crystal & case & method & remark & result \\
\hline
otherwise clean Si(001)-2×1 & reaction SiH2Cl* → SiH2* + Cl* (decomposition of an adsorbed fragment; the group's Cl moves to a surface Si atom that is three or more bonds from its site, and its Si atom bonds to a surface Si atom that is two bonds from its site) at the two atoms of one dimer (Si-SiH2Cl and Ge-Cl), 2.36 nm² cell & HSE06-D3(BJ)//r2SCAN+rVV10 & not checked against measurements; a state with two lone dangling bonds may have a lower, spin-polarized form; the reference surface relaxed to a lower form & ΔrE -0.47 eV \\
dissociation of adsorbed AlCl3 into adsorbed AlCl2 and Cl on the Al/Ru-terminated RuAl(110) surface & - & optB88-vdW//rev-vdW-DF2 & this method puts whole depositions too far uphill & ΔE_rxn (species adsorbed separately) 0.06 eV \\